With DFT-LDA, we obtain for ordered In0.5Ga0.5N (space group #156) (at the lattice parameters of InAlN2) a bulk modulus of 194 GPa.
Calculations on InB4Sb5 (space group #8) with PET-OMat-S (machine-learned potential) yield a bulk modulus of 76 GPa.
With MACE-MPA-0 (machine-learned potential), we obtain for Mo2RuCo (space group P4/mmm) a bulk modulus of 253 GPa.
In experiments on HfN (Fm-3m), the bulk modulus is 260 GPa. With PW91, we obtain for rock-salt HfN a bulk modulus of 271 GPa.
With MACE-MPA-0+D3(BJ) (machine-learned potential), we obtain for ScInO3 (space group #155) a bulk modulus of 166 GPa.
Calculations on GeTiO2Te (space group I4mm) with MACE-MPA-0 (machine-learned potential) (remark: doubtful: it relaxed to a cell whose proportions differ from the given one's by over 8%) yield a bulk modulus of 52 GPa.
Calculations on AlGaCoPd (space group #99) with SevenNet-l3i5 (machine-learned potential) yield a bulk modulus of 181 GPa.
As measured, Au (Fm-3m) has a bulk modulus of 173.2 GPa (fcc, 293 K). Calculations on Au with RPBE yield a bulk modulus of 121 GPa.